YScIrNi intermetallic (space group F-43m, no. 216), neutral Ni-on-Ir antisite, 32-atom cell
functional: r²SCAN+rVV10
mean density of states in a window of roughly ±0.4 eV centred on E_F: 0.563 states/eV per atom

CsRhSe2 (cesium rhodium selenide) (space group R3m, no. 160), neutral Cs vacancy, 28-atom cell
functional: HSE06 hybrid DFT
calculated maximum gap around the Fermi energy: 1.848 eV
calculated occupied-unoccupied gap: 0.000 eV

CrBr2 (chromium bromide) (space group P4_2/mnm, no. 136), (001)-oriented surface, 7.5 Å film
functional: r2SCAN meta-GGA
CBM depth below vacuum: 5.2 eV

MnRuCoSn intermetallic (space group F-43m, no. 216), (110)-oriented surface, 8.6 Å film
functional: DFT-LDA
calculated band gap: 0.0 eV

Ti3V intermetallic, (110)-oriented film, about 11 Å thick, with Ta for the outermost Ti
functional: DFT (PBEsol)
workfunction: 3.9 eV

Heusler NbCo2Al (space group Fm-3m), Cd substituting for Co, 25% Cd
functional: DFT-LDA
mean density of states in a window of roughly ±0.4 eV centred on E_F: 0.784 states/eV per atom
spin polarization near the Fermi level: -12.64 %
cell spin magnetic moment: 1.522 μ_B
largest on-site spin moment: 0.786 μ_B

Co2CuAl2 intermetallic (space group I4/mmm, no. 139), (110)-oriented surface, 6.0 Å film
functional: DFT (PBEsol)
magnetic moment: 0.5 Bohr magnetons per atom

La5Pd5Zn2 intermetallic (space group C2/m, no. 12), neutral La vacancy (10-fold site), 36-atom cell, from the pure elements
functional: r²SCAN+SOC
remark: doubtful: it includes the strain energy of another functional's geometry
defect formation enthalpy ΔH_f: 2.5 eV

Cs2TaClBr5 (space group I4mm), Te substituting for Cl, 1 in 4
functional: r²SCAN+D3(BJ)-ATM
mean density of states in a window of roughly ±0.4 eV centred on E_F: 0.689 states/eV per atom

Zn2SiO5 (space group Cm, no. 8), Cu substitutional on Zn, 1 in 8
functional: DFT (PBEsol)
cell spin magnetic moment: 1 μ_B
largest on-site spin moment: 0.518 μ_B

Ge5Si (space group R32, no. 155)
functional: r2SCAN meta-GGA
lattice constant a: 6.865 Å
cell parameter along the c axis: 19.66 Å

Sc2ZrGa2 intermetallic (space group P4/mbm, no. 127), Si substitutional on Ga, 1 in 12
functional: DFT-LDA
mean density of states in a window of roughly ±0.4 eV centred on E_F: 1.136 states/eV per atom

Mo2V2Se7Te (space group Cm), Sc substituting for V (next to 4 Se and 2 Te), 1 in 4
functional: rVV10
mean density of states in a window of roughly ±0.4 eV centred on E_F: 0.353 states/eV per atom
spin polarization near the Fermi level: 26.32 %
cell spin magnetic moment: 2.936 μ_B
largest on-site spin moment: 1.011 μ_B

Hf2Zr3S7Se3 (space group Cm, no. 8), two-dimensional crystal, 1 layer
functional: r²SCAN+rVV10
ΔH_f: -1.7 eV per atom

Si4CGe3 (space group P3m1, no. 156), (11-20)-oriented surface, 5.5 Å film
functional: vdW-DF2
remark: doubtful: it includes the strain energy of another functional's geometry
surface energy per unit area: 0.6 J m⁻²

güggenite (MgCu2O3), Na substitutional on Mg, 1 in 8
functional: DFT (PBEsol)
remark: doubtful: the cells may be in different spin or electronic states, so their differences needn't come from the stated change
mean density of states in a window of roughly ±0.4 eV centred on E_F: 0.320 states/eV per atom

K2CuVSe4 (potassium copper vanadium selenide) (space group Fddd, no. 70)
functional: HISS
calculated smallest direct gap: 2.392 eV

LiMgInO3 (space group Imm2), (010) surface, 6.4 Å film
functional: DFT (PBEsol)
calculated smallest direct gap: 2.239 eV

Ir2Ga intermetallic (space group P2/m, no. 10), Pd substitutional on Ir (next to 6 Ga and 7 Ir), 1 in 16
functional: vdW-DF2
remark: doubtful: it includes the strain energy of another functional's geometry
substitutional energy: -0.4 eV

Tl2Cr2PbO8 (thallium chromium lead oxide) (space group R-3m, no. 166), neutral Cr-on-Tl antisite, 26-atom cell
functional: r2SCAN meta-GGA
cell spin magnetic moment: 5 μ_B

CsAu2F7 (cesium gold fluoride) (space group C2/c, no. 15)
functional: DFT (PBEsol)
ΔH_f: -1.5 eV per atom

CrMnIrSi (chromium manganese iridium silicide) (space group F-43m, no. 216), (110)-oriented surface, 6.2 Å film
functional: r2SCAN meta-GGA
magnetic moment: 1.7 Bohr magnetons per atom

Sr2CuSi (strontium copper silicide) (space group R3m, no. 160), K substitutional on Sr (site 2 of 2), 1 in 26
functional: PET-OMAD-S (machine-learned potential)
substitutional energy: 0.5 eV

HfNb2Mo3N6 (hafnium niobium molybdenum nitride) (space group P312, no. 149)
functional: r2SCAN meta-GGA
lattice constant a: 5.039 Å
cell parameter along the c axis: 5.759 Å